DFT results

Q: What does r2SCAN on r2SCAN+rVV10 geometries give for an As atom (bonded to 3 Cu of the surface) of reacted AsCl3 (split into As (on Cu) and 3 × Cl (on Cu)) on bare Cu(111) slab (coverage 1.14 per nm²) (remark: other products may be lower)?
A: The Bader charge of As (ground state) is -0.13 e, the Bader charge of As (with the core hole, counting its charge) is -0.44 e and the adsorbate's gain of Bader electrons with the core hole (which overstates the charge transfer) is 1.30.

Task: estimate the r2SCAN+rVV10 result for one N2 molecule in compacted amorphous SiO$_{2}$ (at one cell's lowest site, centred 2.89 Å from the nearest atom of the undisturbed glass, closest contact N to O 2.78 Å) (remark: not checked against measurements; the glass is a bond-switching model).
Answer: solution energy (from the free gas, negative if bound) -0.15 eV and zero-point correction to the solution energy 0.04 eV

Q: What does r2SCAN-D4//ωB97X-D3(BJ) give for gaseous HfCp2Cl⁻ (singlet, anion of: chlorobis(cyclopentadienyl)hafnium)?
A: The electronic energy of the triplet relative to the singlet is 0.13 eV.

Task: estimate the harmonic transition-state theory on r2SCAN+rVV10//rev-vdW-DF2 result for the Langmuir–Hinshelwood reaction between MoCl$_{4}$* and H* giving MoCl$_{3}$* and HCl* on Mo/N-terminated beta-Mo$_{2}$N(001) (remark: the same calculation in rev-vdW-DF2 missed its lab check on barriers; may include the slab's own magnetism; only an estimate, as no saddle converged).
Answer: log10 of the forward rate constant in s⁻¹ (200 °C, per site at unit coverages) -15.7, log10 of the forward rate constant in s⁻¹ (300 °C, per site at unit coverages) -10.5, log10 of the forward rate constant in s⁻¹ (400 °C, per site at unit coverages) -6.7 and log10 of the backward rate constant in s⁻¹ (300 °C, per site at unit coverages) 11.1

Q: What does HSE give for a vacancy–N defect pair (Vac$_{\mathrm{Zn}}$–N$_{\mathrm{O}}$) in wurtzite ZnO (charge +1, spin 1, about C1 symmetry, nucleus: O with 4 Zn at 1.93 to 1.99 Å, 3.38 Å from the atom with the most spin)?
A: The principal ¹⁷O hyperfine value (smallest in size) is -1.94 MHz, the principal ¹⁷O hyperfine value (middle in size) is -2.04 MHz, the principal ¹⁷O hyperfine value (largest in size) is -5.64 MHz and the core-polarization part of the isotropic ¹⁷O hyperfine coupling is 0.86 MHz.

Task: estimate the RPBE//r2SCAN+rVV10 result for the etch step (*C)3SiH + H2O(g) + H2O(g) → (*C)3Si(OH) + H2(g) + H2O(g) (H2O replacing H, with a second H2O as the proton's relay) on 4H-SiC(0001), with one H on each top Si atom (0.98 nm² cell) (remark: not checked against measurements; on the hexagonally stacked one of this polytype's two terraces).
Answer: co-adsorption energy of both molecules before reaction (negative if bound) -0.10 eV, reaction energy (from the separated reactants to the separated products) -0.61 eV, reaction energy (from the separated reactants to the adsorbed products, before desorption) -0.67 eV and desorption energy of both gaseous products 0.06 eV

Q: What does optB88-vdW//rev-vdW-DF2 give for the reaction MoO(OH)* → MoO* + OH* on Mo(111) (remark: this method puts whole depositions too far uphill)?
A: The reaction energy (each species adsorbed separately) is 0.36 eV.

Q: What does PBEsol + a Boltzmann size-effect model give for D0a MoNi$_{3}$ (averaged over orientations, single crystal with fully diffuse surfaces, with the a axis shorter than b) (remark: not checked against measurements; its bulk resistivity comes from a calculation that missed its lab check)?
A: The square-wire resistivity at 295 K (5 nm wide) is 79.0 μΩ cm, the square-wire resistivity at 295 K (10 nm wide) is 57.0 μΩ cm, the square-wire resistivity at 295 K (20 nm wide) is 46.3 μΩ cm and the square-wire resistivity at 295 K (50 nm wide) is 40.2 μΩ cm.